Computed values

RPBE ΔSCF on r2SCAN+rVV10 geometries run on clean Cu(111), N atom (in C2H6N; bonded to 2 C, and to 2 Cu of the surface) of the adsorbed product of the step Ti(NMe2)4 → Ti(NMe2)3* + NMe2*, at a coverage of 1.14/nm² (remark: not checked against measurements; the product may have lower forms) finished: ΔBE(N 1s) relative to N bound to 2 C and Ti in TDMAT vapor, with the surface's pre-adsorption work function φ added = -0.35 eV
HSE06 ΔSCF on r2SCAN geometries run on hexagonal lanthanum oxide, Vac_O–N_O center, charge +1, on the O site with 4 La at 2.37 to 2.45 Å and the O site with 6 La at 2.73 Å, atom: N with 6 La at 2.51 to 2.98 Å and 2 O at 3.16 Å, part of the defect (remark: such values missed their lab check) finished: N 1s BE shift referenced to the nitrogen-on-oxygen defect with charge -1 = 0.26 eV
PBEsol ΔSCF on r2SCAN+rVV10 geometries run on α-cristobalite SiO2(101) with 4.9 single silanols per nm², N atom (in C6H16MoN3; bonded to 2 C and Mo) of the adsorbed product of the step O-Mo(NtBu)2(NMe2)* → O-Mo(NtBu)(NMe2)(NH)* + Me2C=CH2 (earlier: Mo(NtBu)2(NMe2)2 binds at O-H and loses NMe2 as HNMe2), coverage 0.61 per nm² (remark: not checked against measurements; the product may have lower forms) finished: core-level N 1s binding-energy shift (relative to N bonded to 2 C and Mo in gaseous Mo(NtBu)2(NMe2)2) = 1.04 eV
r2SCAN ΔSCF run on β-silicon nitride, P_Si–P_Si center, charge -2, atom: N with 1 P at 1.53 Å and 1 Si at 1.66 Å, 1.5 Å from the defect (remark: such values missed their lab check) finished: N 1s core-level shift relative to the same site in the perfect crystal = -2.08 eV, N 1s XPS chemical shift vs. the mean of all nitrogen sites in the defect-free crystal = -2.38 eV, N 1s BE shift due to initial-state effects, relative to the same lattice site in the pristine bulk = -2.03 eV, core-hole screening component of the nitrogen 1s XPS chemical shift vs. the same crystallographic site in the defect-free crystal = -0.05 eV